formula & system & method & remark & Ti 2p BE shift due to initial-state effects, relative to the Ti-on-Ga defect at q = +1 [eV] \\
\hline
beta-gallium sesquioxide & substitutional titanium impurity at the gallium site neighboring the oxygen self-interstitial, charge +1, on the Ga site with 6 O at 1.94 to 2.07 Å and the O site with 3 Ga at 1.84 to 1.94 Å, atom: Ti with 7 O at 1.90 to 2.14 Å, part of the defect & r2SCAN ΔSCF & such values missed their lab check, which had only other elements & 0.06 \\